Within DFT-r2SCAN, AlPt2 (#62) is found to have a density of states within about 0.4 eV of the Fermi level of 0.346 states/eV per atom.
Within DFT-r2SCAN, RbNaHg2Br6 (R-3) is found to have an energy of formation of -1.19 eV/atom.
A S_B center in BN2Ti4 (#63) (1 in 6) was studied in r²SCAN+D3(BJ)-ATM, where its density of states within about 0.4 eV of the Fermi level equals 0.402 states/eV per atom.
Au4BiPd4 (#139) was studied in vdW-DF-C09, where its density of states within about 0.2 eV of the Fermi level equals 0.374 states/eV per atom.
Within SCAN+rVV10, GeMg6O8 (#225) is found to have a theoretical band gap of 5.07 eV.
Within DFT-PBEsol, a neutral V_Ru center in Mg3Ru (#139) (32-atom cell, Ru-rich) is found to have a defect formation energy of 0.21 eV.
Within DFT-r2SCAN, Ag4Al3 (#8) is found to have a volume of 16.6 Å³/atom.
A neutral Mo_W center (8-fold site) in Mo2Ta2W3 (#12) (28-atom cell) was studied in r²SCAN+SOC, where its density of states within about 0.4 eV of the Fermi level equals 0.517 states/eV per atom.
Within rev-vdW-DF2, AuCa2Si3Zn4 (#115) is found to have a density of states within about 0.4 eV of the Fermi level of 0.261 states/eV per atom.
A neutral V_Al center (4-fold site) in AlInMgO4 (#8) (28-atom cell, from the pure elements) was studied in rev-vdW-DF2 (remark: doubtful: it includes the strain energy of another functional's geometry), where its defect formation energy equals 11.23 eV.
Within DFT-PBEsol, the (1 1 1) face of antifluorite potassium hexabromoiridate (5.9 Å film) is found to have a density of states within about 0.2 eV of the Fermi level of 1.138 states/eV per atom.
A neutral Bi-on-Br antisite in a sheet of BiSeBr (36-atom cell) was studied in sX-LDA (remark: doubtful: differences from other cells or methods may come from unequal k-meshes, smearings or other settings), where its largest spin moment on one atom equals 0.794 μB.
Within DFT-HSE06, NbTa2W3 (#65) is found to have a theoretical band gap of 0.00 eV.
Within DFT-PBEsol, Co3NiCu10 (C2) is found to have a mean distance from Co to its 12 nearest neighbours of 2.497 Å and a mean distance from Ni to its 12 nearest neighbours of 2.495 Å.
Within r²SCAN+SOC, a Pt_Ir center (14-fold site) in Al4Ir2NiRu (#99) (1 in 8) is found to have a substitution energy of 0.30 eV.
A neutral Ga_Sc center (14-fold site) in CoGa2Sc4Zn (#166) (32-atom cell) was studied in DFT-r2SCAN, where its density of states within about 0.4 eV of the Fermi level equals 0.454 states/eV per atom, its spin polarisation near the Fermi level equals -1.77 %, its net spin moment of the cell equals 2.671 μB and its largest spin moment on one atom equals 1.721 μB.
Nb substituting for Mo in Ti2WMoTe8 (Pmm2) (1 in 4) was studied in DFT-HSE06 (remark: doubtful: it includes the strain energy of another functional's geometry), where its substitution energy equals -0.96 eV.
Within DFT-HSE06, ZnCd5S5Se (P2) is found to have a theoretical band gap of 2.08 eV.
Within DFT-PBEsol, AgS2Tl (#12) is found to have a density of states within about 0.4 eV of the Fermi level of 0.461 states/eV per atom, a shear modulus (Hill average) of 20.46 GPa, a Young's modulus (Hill average) of 56.44 GPa, a Poisson's ratio (Hill average) of 0.379, a longitudinal speed of sound in a polycrystal of 3.661 km/s and a transverse speed of sound in a polycrystal of 1.614 km/s.
The (1 1 0) face of PdPt5 (#123) (7.8 Å film) was studied in GAM, where its density of states within about 0.2 eV of the Fermi level equals 1.821 states/eV per atom.
Within HISS, Co4Ga3Ta (#139) is found to have a net moment of 0.47 μB/atom.
Within DFT-HSE06, the (0 1 0) face of AuI3Na (#12) (8.1 Å film) is found to have an ionization energy of 6.96 eV.
Within DFT-HSE06, a Sb_Se center in Ga2Se2Te (#109) (1 in 12) is found to have a substitution energy of 2.06 eV.
Within DFT-HSE06, BaBi4CaMn4 (#6) (remark: not the ground state; doubtful: it relaxed to a cell whose proportions differ from the given one's by over 8%) is found to have a volume of 30.0 Å³/atom.
Within HSE06+D3(BJ), AtBr3 (Cmc21) (remark: doubtful: it relaxed to a cell whose proportions differ from the given one's by over 8%) is found to have a shear modulus (Hill average) of 4.15 GPa, a Young's modulus (Hill average) of 10.98 GPa and a Poisson's ratio (Hill average) of 0.322.
The (11-20) face of C2HfSc3Sn2 (#156) (8.3 Å film) was studied in DFT-HSE06 (remark: doubtful: it includes the strain energy of another functional's geometry), where its surface energy equals 1.82 J/m2.
Within DFT-PBEsol, the (1 0 0) face of Al2As3B (#119) (7.5 Å film) is found to have an electron affinity of 4.72 eV.
Cd8SSe3Te4 (#6) was studied in Stillinger-Weber (force field), where its shear modulus (Hill average) equals 24.70 GPa, its Young's modulus (Hill average) equals 63.22 GPa, its highest zone-centre vibration of the computed cell equals 337.8 cm⁻¹, its energy of mixing from Cd2SeTe and Cd2STe in the R3m structure equals 0.735 meV/atom, its Poisson's ratio (Hill average) equals 0.280 and its longitudinal speed of sound in a polycrystal equals 3.750 km/s.
Within vdW-DF3-opt2, the (0 1 0) face of Ge2HfO8Sn (#65) (9.9 Å film) is found to have an electron affinity of 5.74 eV.
A Nb_Ti center (6-fold site) in CoTi2 (#227) (1 in 16) was studied in DFT-PBEsol, where its density of states within about 0.4 eV of the Fermi level equals 1.248 states/eV per atom.
Within DFT-PBEsol, the (1 1 0) face of AgHS (#40) (10.8 Å film) is found to have an electron affinity of 3.77 eV.
Within HSEsol, the (11-20) face of BiBr6HgRb (#149) (3.7 Å film) is found to have an electron affinity of 3.32 eV.